DFT results

With r²SCAN, we obtain for orthorhombic intermetallic Ta2Al3Co3 (space group C222, orthorhombic) (remark: doubtful) a mean separation ⟨d⟩ between cobalt and its 12 closest neighbors of 2.712 angstrom.
Calculations on orthorhombic intermetallic Co3NiCu2Sn2 (space group Fmmm, orthorhombic) with GGA-PBEsol yield a mean separation ⟨d⟩ between cobalt and its 12 closest neighbors of 2.618 angstrom.
With r²SCAN, we obtain for orthorhombic intermetallic CoNi3Cu2In2 (space group Fmmm, orthorhombic) a mean separation ⟨d⟩ between cobalt and its 12 closest neighbors of 2.648 angstrom.
Calculations on CoPd3Ni8 (space group C2/m) with r²SCAN yield a mean separation ⟨d⟩ between cobalt and its 12 closest neighbors of 2.578 angstrom and a mean separation ⟨d⟩ between palladium and its 12 closest neighbors of 2.597 angstrom.
With r²SCAN, we obtain for orthorhombic intermetallic Ta3Co2Rh3 (space group Cmmm, orthorhombic) a mean separation ⟨d⟩ between cobalt and its 12 closest neighbors of 2.736 angstrom.
Calculations on monoclinic intermetallic CrCoNi3 (space group Cm, monoclinic) with r²SCAN yield a mean separation ⟨d⟩ between cobalt and its 12 closest neighbors of 2.492 angstrom and a mean separation ⟨d⟩ between nickel and its 12 closest neighbors of 2.490 angstrom.
With r²SCAN, we obtain for orthorhombic intermetallic V2Ru2CoPt3 (space group Fmmm, orthorhombic) a mean separation ⟨d⟩ between cobalt and its 12 closest neighbors of 2.676 angstrom.